First-principles data

Within PBE+D3(BJ), a Cd_Ga center (site 3 of 4) in monoclinic InGaSe2 (space group Pm) (1 in 8) is found to have a substitution energy of 0.8 eV.
A Cu_Zn center in rock-salt zinc oxide (space group Fm-3m) (1 in 16) was studied in LDA (remark: doubtful: it includes the strain energy of another functional's geometry), where its substitution energy equals 2.2 eV.
Within MACE-MPA-0 (machine-learned potential), a P_Si center (site 1 of 8) in monoclinic GeSi4 (space group Cm) (1 in 24) is found to have a substitution energy of 0.0 eV.
Hf substituting for Ti in ZrTiN2 (space group R-3m) (1 in 7) was studied in PBE, where its substitution energy equals -0.1 eV.